First-principles data

At the GGA-PBEsol level, ordered Zr<sub>0.5</sub>Ti<sub>0.5</sub>PtSi (P-4m2) shows an elastic constant C<sub>13</sub> of 137.9 GPa, an elastic constant C<sub>33</sub> of 242.7 GPa, an elastic constant C<sub>44</sub> of 83.91 GPa, a Poisson's ratio (Voigt–Reuss–Hill average) of 0.321, a polycrystalline longitudinal elastic wave velocity v<sub>l</sub> of 5.385 km/s and a transverse elastic wave velocity in the polycrystal of 2.765 km/s.

At the rev-vdW-DF2 level, CuV<sub>2</sub> (Fmmm) shows a volume per atom of 13 Å³/atom.

At the MS-PBEl level, MoV<sub>3</sub>S<sub>5</sub>Se<sub>3</sub> (P3m1) (remark: doubtful: it includes the strain energy of another functional's geometry) shows an E<sub>form</sub> of -0.8 eV per atom.

According to GW (G₀W₀@r²SCAN), Ca<sub>5</sub>AsP<sub>7</sub> (Cm) has a calculated band gap E<sub>g</sub> of 2.1 eV.

At the r²SCAN level, ordered Al<sub>0.25</sub>In<sub>0.25</sub>Ga<sub>0.5</sub>Sb<sub>0.75</sub>As<sub>0.25</sub> (Cm) shows a volume per atom of 29 Å³/atom.

According to HSE, PdPtCo<sub>2</sub>Si<sub>2</sub> (P4mm) (under uniaxial strain of +2.25% in the [110] direction, other dimensions fixed) has a mean density of states in a window of roughly ±0.2 eV centred on E<sub>F</sub> of 0.356 states/eV per atom, a strain energy of 6.614 meV per atom and a σ (uniaxial, tension positive) of 7.387 GPa.

According to optB88-vdW, PtSe2 (C2/m) has a mean density of states in a window of roughly ±0.4 eV centred on E<sub>F</sub> of 0.260 states/eV per atom.

At the r²SCAN+SOC level, PdMoTiHf (P4mm) shows a mean density of states in a window of roughly ±0.2 eV centred on E<sub>F</sub> of 0.629 states/eV per atom and an avg. Fermi velocity v<sub>F</sub> of 3.881 10⁵ m/s.

According to r²SCAN, GaO (Imm2) (-0.5% uniaxial strain along [010]) has a lowest optical-branch frequency at the BZ center (negative for an imaginary mode) of 146.6 cm^-1, an average electronic part of the relative permittivity of 4.099 and a polarization-averaged long-wavelength refractive index of 2.025.

At the HSE level, Zn<sub>2</sub>La<sub>2</sub>PSbO<sub>2</sub> (P4mm) (+1.5% strain applied along the [100] axis) shows a calculated minimum vertical band gap of 0.719 eV.

At the EAM (force field) level, Al<sub>5</sub>PtCo (Cm) shows a VRH shear modulus G of 44.01 GPa, a Young's modulus (Voigt–Reuss–Hill average) of 116.1 GPa, a Poisson's ratio (Voigt–Reuss–Hill average) of 0.319, a polycrystalline longitudinal elastic wave velocity v<sub>l</sub> of 5.205 km/s, a transverse elastic wave velocity in the polycrystal of 2.685 km/s and an elastic Debye temperature θ<sub>D</sub> of 362.0 K.

According to GGA-PBEsol, AlGa<sub>4</sub>InSb<sub>6</sub> (P3m1) (remark: doubtful) has a lattice contribution to the c-axis thermal conductivity at room temperature of 7.549 W/(m·K).